Calculated properties

Within r²SCAN, an O atom (bonded to 2 In and 2 Zn; 2.72 Å from the defect) at an O vacancy with one H 3.9 Å away (charge -1; as H on metal; the missing O was bonded to 1 In and 3 Zn; the metals nearest to the vacant site are In at 1.7 Å, Zn at 1.8 Å, In at 2.4 Å, In at 2.5 Å and Zn at 3.2 Å) in amorphous In-Zn-O with In:Zn = 1:2 (remark: such values missed their lab check; a learned potential made the glass; it may ionize in a larger cell; metals trap two of the electrons, and in HSE06 such forms are almost never as stable as charge +1; includes a lasting rearrangement of the glass) is found to have a quadrupole coupling C_Q of ¹⁷O of 2.46 MHz and a field-gradient asymmetry η of 0.26.
The Au interstitial in anatase (TiO₂) (in the lowest form on its migration path) was studied in HSE (remark: not checked against measurements), where its lowest principal value of the elastic dipole (positive if it expands the crystal) (charge +1, Fermi level at the valence band top) equals 13.0 eV, its middle principal value of the elastic dipole (positive if it expands the crystal) (charge +1, Fermi level at the valence band top) equals 14.6 eV and its highest principal value of the elastic dipole (positive if it expands the crystal) (charge +1, Fermi level at the valence band top) equals 15.7 eV.
Within GGA-PBEsol, V substituting for W at a ⟨100⟩ edge dislocation in cubic W in Im3̄m (Burgers vector ⟨100⟩, line along ⟨011⟩, glide plane (011), one defect per 8.9 Å of line) (remark: the same calculation in r2SCAN missed its lab check) is found to have a binding energy to the dislocation (positive if they attract) of 0.65 eV.
Within LAK on r2SCAN geometries, an O atom (bonded to 2 In, 1 Ga and 1 Zn; 2.67 Å from the defect) at an O vacancy with one H 2.3 Å away (charge -1; as H on metal; the missing O was bonded to 2 In and 1 Ga; the metals nearest to the vacant site are Ga at 1.4 Å, In at 1.8 Å, In at 2.2 Å, Ga at 3.3 Å and Zn at 3.5 Å) in a-InGaZnO₄ obtained at a quenching rate of 3 K ps⁻¹ (remark: such values missed their lab check; a learned potential made the glass; metals trap two of the electrons, and in HSE06 such forms are almost never as stable as charge +1) is found to have a quadrupole coupling C_Q of ¹⁷O of -3.28 MHz.
The Mg interstitial in triclinic Ge₄Se₃S in P1̄ (an ordered alloy, in the growth that favours it most, with chemical potentials relative to the elements of -2.93 eV for Mg) was studied in r2SCAN+rVV10 with HSE06 band edges (remark: a lower state may be missing; the guest may have taken a host atom's site; not checked against measurements), where its formation energy with Fermi level at valence band top (charge 0) equals 3.04 eV.
Within ωB97X-D3(BJ), the product complex of the gas-phase protolysis Rh(EtCp)(CO)2 + CH3CH2OH → Rh(CH3CH2O)(CO)2 + EtCpH (singlet; EtCpH: 1-ethylcyclopentadiene) is found to have a Rh-C distance (bond that the reaction breaks) of 2.33 Å, a Rh-C Mayer bond order (bond that the reaction breaks) of 0.67, a H-O distance (bond that the reaction breaks) of 2.41 Å, a H-O Mayer bond order (bond that the reaction breaks) of 0.00, a Rh-O distance (bond that the reaction forms) of 1.96 Å and a Rh-O Mayer bond order (bond that the reaction forms) of 0.56.
Within r2SCAN ΔSCF on r2SCAN+rVV10 geometries, a Mo atom (bonded to 2 O and 2 Cl, and to O of the surface) of intact adsorbed MoO2Cl2 on Ge(100)-2×1 surface saturated with H–Ge–Ge–OH dimers, all oriented the same way within a row (coverage 0.78 per nm²) (remark: not checked against measurements; less sure, as electrons probably drifted into a level that the hole pulls down; less sure for a transition metal in a compound) is found to have a core-level Mo 3d5/2 binding-energy shift (relative to Mo bonded to 2 O and 2 Cl in gaseous MoO2Cl2) of -3.42 eV and a final-state (screening) part of the Mo 3d5/2 shift (relative to Mo bonded to 2 O and 2 Cl in gaseous MoO2Cl2) of -3.10 eV.
Within DD-r2SCAN, C on the O site adjacent to Sn on the In site in bixbyite In₂O₃ in Ia3̄ (in its lowest form at each charge) (remark: the pair may not be bound; its two charges lie on unlike sites or axes; not checked against measurements) is found to have a transition level above valence band (+2/0) of 2.73 eV, a pressure coefficient of the transition level's height above the valence band (+2/0) of -4 meV/GPa and a pressure coefficient of the transition level's depth below the conduction band (+2/0) of 39 meV/GPa.
An In atom (bonded to 4 O and 1 H; to 5 O without the defect; 2.12 Å from the defect) at an O vacancy holding one H (charge +1; as H on metal; the missing O was bonded to 2 In and 2 Ga; nearest metals Ga at 1.9 Å, In at 2.1 Å, In at 2.3 Å, Ga at 2.5 Å and Ga at 3.7 Å) in amorphous In-Ga-O with In:Ga = 1:2 was studied in HSE06 on r2SCAN geometries (remark: such values missed their lab check, which had only other elements; a learned potential made the glass; the structure isn't a minimum in HSE06), where its quadrupole coupling C_Q of ¹¹⁵In equals 294 MHz.
Within HSE, a nitrogen dangling bond with three Ga neighbours plus an added F atom, near the interface of SiO₂ grown on the polar faces of Al₀.₂₅Ga₀.₇₅N (1.1 Å into the Al0.25Ga0.75N from interface 2, the N face, (000-1), of Al0.25Ga0.75N against SiO2) (remark: one site in one model) is found to have a net spin moment (charge state +1) of 1 μB, a length of the F atom's shortest bond, to N (charge state +1) of 1.434 Å, an intrinsic atomic orbital (IAO) charge of the F atom (charge state +1) of -0.18 e and a largest Hirshfeld spin of one atom, on O (charge state +1) of 0.77 μB.
Al on the Zr site adjacent to an O-site vacancy in monoclinic ZrO₂ in P2₁/c (charge +2, spin 1/2, on the O site with 3 Zr at a mean 2.09 Å, about C1 symmetry, nucleus: Zr with 7 O at 2.04 to 2.28 Å, 4.73 Å from the atom with the most spin) was studied in r2SCAN on HSE06 geometries (remark: the isotropic part lacks core polarization; in a test radical the isotropic part was over 25% off the all-electron value), where its axial ⁹¹Zr hyperfine coupling b (A∥ = a + 2b) equals -1.41 MHz.
Sr on the In site in monoclinic indium aluminum nitride (InAl₇N₈) in Cm (an ordered alloy) was studied in DD-RSH-CAM (remark: a charge may not be stable; this method missed its lab check), where its highest stable charge equals 2 e and its lowest stable charge equals -1 e.
Within HSE, B_int inside the layer in free-standing InSe monolayer (remark: the defect holds the carrier little better than the perfect sheet does; such values missed their lab check) is found to have a transition level above valence band (+2/+1) of -0.51 eV, a transition level below conduction band (+2/+1) of 2.78 eV and a transition level relative to the vacuum level (+2/+1) of -6.95 eV.
Within r2SCAN+rVV10, an O atom (bonded to C, and to Ta of the surface) of intact adsorbed acetone on uncovered, distorted (100) face of TaN in its cubic phase (coverage 0.65 per nm²) (remark: the thin slab distorts; the surface is metastable, as it has a lower form) is found to have a bond length O-C of 1.49 Å, a bond length O-Ta (to the surface) of 1.91 Å and a height above the adsorbate-free surface's top heavy atom of 1.4 Å.
Within HSE, Si on the Ga site adjacent to a Ga-site vacancy in zincblende GaAs (charge 0, spin 1, about C1 symmetry, nucleus: Si with 4 As at 2.36 to 2.40 Å, part of the defect, 6.11 Å from the atom with the most spin) (remark: the ground state is unsure; the isotropic part lacks core polarization) is found to have an isotropic ²⁹Si hyperfine coupling a of -0.98 MHz and an axial ²⁹Si hyperfine coupling b (A∥ = a + 2b) of -0.53 MHz.
Within RPBE on r2SCAN geometries, Ir migration by the vacancy mechanism in NiSi in Pnma (starting from Ir on Si's site and a vacancy of Si, whose lowest pair has Ir moved to Ni's site, axes b < a < c, rich limits set by the pure elements or spontaneous vacancies, ignoring other compounds) (remark: the same calculation in r2SCAN missed its lab check; diffusion in real samples may be far faster) is found to have an activation energy of diffusion with equilibrium vacancies (Ni-rich) of 1.06 eV and an activation energy of diffusion with equilibrium vacancies (Si-rich) of 1.99 eV.